Computed values

monolayer of MoS2, then modified (S replaced by 2 O: 2.9 per nm²), recoil ejection of S from the surface, 1.40 nm² slab at 0 K, S launched along the outward normal from 2.17 Å below the top atom, 4 bonds to substrate Mo by HSE06 on r2SCAN geometries (remark: not checked against measurements) => vertical dissociation energy for removing a neutral sulfur atom at fixed geometry 5.76 eV
bare, unpassivated NiSi(010) (space group No. 62, Pnma setting, b shortest), surface Ni atom (bonded to H and 3 Si, and to Si of the adsorbate; 0.2 Å above the adsorbate-free surface's top heavy atom) beside intact adsorbed SiH2, adsorption density 0.89 nm⁻² by PBEsol ΔSCF on r2SCAN+rVV10 geometries (remark: its lab check passed, but had no case like this; the thin slab distorts; the surface is metastable, as it has a lower form; its calibration, in a metal, may not carry over; at best metastable, as a reacted form is lower; a bond of the surface opens) => Ni 2p3/2 binding energy (referenced to the Fermi level, calibrated to one measured line) 852.82 eV
Cl-adsorbed Au(111) (θ = 13.7 Cl/nm², initially adsorbate-free surface), reaction 1/2 Cl2(g) → Cl(surface), periodic surface cell, 0.87 nm² in area by r2SCAN+rVV10 (remark: this method missed its lab check; a rebuilt layer, which a real surface needn't reach) => coverage-averaged reaction energy, 0 → this coverage -0.89 eV, mean differential reaction energy over the coverage step from 10.3 per nm² to this coverage -0.56 eV
the reactant complex of the gas-phase oxidative addition CuCl + HBr → CuHBrCl, singlet by ωB97X-D3(BJ) => entropy with respect to the infinitely separated reactants (298 K, 1 bar) -114.3 J/(mol K), Hirshfeld fragment charge (first reactant) -0.22 e
the reaction SiHCl3* → SiHCl2* + Cl* on Si-terminated C54-TiSi2(111) precovered with 10.3 Cl per nm², 1.36 nm² cell by optB88-vdW//rev-vdW-DF2 (remark: the same calculation in rev-vdW-DF2 missed its lab check on clean surfaces' barriers; the layer has a lower arrangement that the search missed; the surface itself rearranges; counts from the reactant's rearranged layer; the top may be too high, as its layer is in a higher form than the reactant's; may include a further rebuilding of the surface; the clean surface's value is doubtful) => transition-state destabilization relative to the clean surface, both energies referenced to the gas (positive = less stable) 1.52 eV
Nb/MgO(100) (single adatom, bare surface) by GGA-PBEsol (remark: the same calculation in r2SCAN+rVV10 missed its lab check on barriers) => minimum activation energy for surface diffusion by hopping 0.618 eV
single Ta adatom on Ni(111) with both in-plane lattice constants reduced by 1.5% by RPBE => d_min(adatom–Ni) at the lowest-energy adsorption site 2.25 angstrom, height h at the preferred adsorption site, above the top atom of the clean surface 1.68 angstrom, Bader charge at the preferred adsorption site 0.83 e, magnitude of the adatom's Hirshfeld magnetic moment (spin only) at the lowest-energy site 0.21 Bohr magnetons
gaseous HfCp(NH2), name: amido(cyclopentadienyl)hafnium by G0W0@ωB97X-D3(BJ)//ωB97X-D3(BJ) (remark: not checked against measurements; spin-contaminated) => binding energy of occupied level 13 counted down from the HOMO, degenerate levels counted once 25.3 eV, binding energy of occupied level 14 counted down from the HOMO, degenerate levels counted once 27.1 eV
arsenic vacancy near the HfO2/GaAs(110) interface, at 0.9 Å into GaAs off interface 1, the GaAs (110) upper face bordering HfO2, with bonds to 3 Ga and 1 Hf by HSE (remark: one site in one model; one charge is only metastable; includes a wider rearrangement of the stack; not converged with the cell's size; this method missed its lab check) => (+3/+1) charge transition level above the VBM of GaAs -0.32 eV, trap level (+3/+1) below E_C of GaAs 1.57 eV, thermodynamic transition level ε(+3/+1) relative to the valence band maximum of amorphous HfO2 3.16 eV, thermodynamic transition level (+3/+1), energy below the conduction band minimum of amorphous HfO2 2.40 eV, (+2/+1) charge transition level above the VBM of GaAs -0.94 eV, trap level (+2/+1) below E_C of GaAs 2.19 eV
cubic silicon (space group Fd-3m, No. 227), Al interstitial at the perfect 60° dislocation, Burgers vector 1/2⟨110⟩, line along ⟨110⟩, glide plane (111), core structure: glide set, with a 5/7 ring and its core atoms paired along the line, one defect per 15.4 Å of line by r²SCAN => nearest-neighbour distance of Al in the bulk, charge state +1 2.48 angstrom, Löwdin charge of Al in the bulk, charge state +1 0.24 e
regular O atom near the interface of SiO2 on Si0.5Ge0.5(001) strained to Si, 0.5 Å into the amorphous SiO2 from interface 1, total charge +1, reaction: H in a bond of the channel → H on the interface's O by HISS (remark: one path at one site in one model; the reactants have a lower arrangement; not checked against measurements) => forward reaction barrier 1.61 eV, reaction energy ΔE_r (E_FS − E_IS) 0.14 eV
HfZrO4 (space group Pc), vacancy of O next to a vacancy of Zr, on the O site with 2 Hf + 1 Zr neighbours at a mean 2.11 Å, net spin 1 μB at charge +1 and 0 μB at charge 0, in a metastable form at charge 0 by HISS (remark: such values missed their lab check) => E_rel (q = +1, from the q = 0 geometry) 1.67 eV, Huang–Rhys factor for lattice relaxation after the charge-state change 0 → +1, evaluated in charge state +1 40, ħω_eff, charge state q = +1, along the +1/0 configuration coordinate 38 meV, E_rel (q = 0, from the q = +1 geometry) 1.72 eV, Huang–Rhys factor for lattice relaxation after the charge-state change +1 → 0, evaluated in charge state 0 39, ħω_eff, charge state q = 0, along the +1/0 configuration coordinate 41 meV